First-principles data

Within r2SCAN+rVV10, monoclinic C4H4O2N2 [No. 14] is found to have a m*_h,a of 1.3 m_e, a hole mass parallel to the c-axis of 28 m_e and a hole effective mass along the b axis of 32 m_e.
Within r2SCAN, tetragonal Y2Ni3PtSi4 [No. 115] is found to have a zz component of the Y electric-field-gradient tensor in its principal axis system of 2.49 ×10²¹ V/m² and a (V_xx − V_yy)/V_zz at the Y site of 0.11.
BaMgCo2F8 [P-1] was studied in r2SCAN+U, where its effective mass of electrons equals 3.60 m_e.
Within r2SCAN+rVV10, C14H16Cl2PtS2 [P-1] is found to have a mean Pt Bader volume of 22.2 Å^3, a mean C Bader volume of 11.0 Å^3, a mean H Bader volume of 6.5 Å^3, a mean S Bader volume of 19.9 Å^3 and a mean Cl Bader volume of 31.2 Å^3.
MgRh2Cu [C2/m] was studied in r2SCAN, where its imaginary dielectric function ε_2 (interband only) at 0.5 eV equals 58, its imaginary dielectric function ε_2 (interband only) at 0.75 eV equals 54, its imaginary dielectric function ε_2 (interband only) at 1 eV equals 54, its imaginary dielectric function ε_2 (interband only) at 1.25 eV equals 38, its imaginary dielectric function ε_2 (interband only) at 1.5 eV equals 28 and its imaginary dielectric function ε_2 (interband only) at 2 eV equals 20.
Within r2SCAN, rhombohedral Y3MgPt8 [No. 160] is found to have an unscreened plasma energy of the conduction electrons of 3.44 eV, a minimum Drude plasma frequency over polarization directions of 3.39 eV, a solar absorptance at zero transmittance of 40 %, a visible light transmission (VLT) through a 10 nm film of 15 %, a width of the energy range where the principal components of Re ε differ in sign of 0.00 eV and an avg. Im ε_inter for λ from 800 to 2500 nm of 41.
Within r2SCAN+rVV10, trigonal Cs3AgMg2Br8 [No. 164] is found to have an ab-plane hole mass of 3.1 m_e and a hole mass parallel to the c-axis of 35 m_e.
orthorhombic Y2Ni2Au [No. 65] was studied in r2SCAN, where its width of the energy range where the principal components of Re ε differ in sign equals 0.00 eV and its avg. Im ε_inter for λ from 800 to 2500 nm equals 29.